Calculated properties

We ran r2SCAN on an Ir substitutional on Co (Ir_Co) (8-fold site) in Co4 Ga3 Ge1 (P4/mmm, tetragonal) (1 in every 16 substituted) and found that its density of states within about 0.4 eV of the Fermi level is 0.388 states/eV per atom, its net spin moment of the cell is 8.733 μB and its largest spin moment on one atom is 0.847 μB. We ran OFR2 on Rh5 V3 (Amm2, orthorhombic) and found that its density of states within about 0.4 eV of the Fermi level is 1.008 states/eV per atom. We ran r2SCAN on Ga6PAs5 (P31m) and found that its lattice constant a is 6.872 Å and its lattice constant c is 6.543 Å. We ran PBEsol on the (100) surface of TiFe2Co5 (I4/mmm) (9.6 Å film) (remark: doubtful) and found that its net magnetic moment is 1.43 μB/atom. When a Se substitutional on Te (Se_Te) (site 2 of 5) in ordered PtS0.75Te1.25 (P3m1, trigonal) (1 in every 20 substituted) is calculated with rVV10, the density of states within about 0.4 eV of the Fermi level is 0.391 states/eV per atom. We ran HSE06 on a P substitutional on O (P_O) in Cs1 O1 (Cmce, orthorhombic) (1 in every 16 substituted) and found that its lattice constant a is 7.648 Å, its lattice constant b is 7.937 Å, its lattice constant c is 7.336 Å, its mean distance from the doped site to its nearest neighbour is 1.611 Å and its change in volume per atom is 4.944 %. We ran r2SCAN+SOC on Au1 La1 Si1 Zn2 (Imm2, orthorhombic) and found that its density of states within about 0.2 eV of the Fermi level is 0.340 states/eV per atom. When As8 Se3 (R-3m, rhombohedral) is calculated with rVV10, the lattice constant a is 3.855 Å and the lattice constant c is 61.31 Å. When Zn substituting for Al in CaAuAl2 (Cmcm) (1 in 16) is calculated with PBEsol, the substitution energy is 0.30 eV. We ran HSEsol on the Ni1 O6 V2 (010) surface (Amm2, orthorhombic) (slab thickness = 5.3 Å) and found that its net magnetic moment is 0.22 μB/atom. When a neutral H interstitial defect (H_i) in Ge4 Si3 (I-4m2, tetragonal) (Si-rich case, periodic cell with 28 atoms) is calculated with rev-vdW-DF2 (remark: doubtful: it includes the strain energy of another functional's geometry), the formation energy is 1.65 eV. When Fe2 N3 Pt3 Ti6 V1 (C2/m, monoclinic) is calculated with PBEsol (remark: doubtful: it relaxed to a cell whose proportions differ from the given one's by over 8%), the formation energy is -1.09 eV/atom.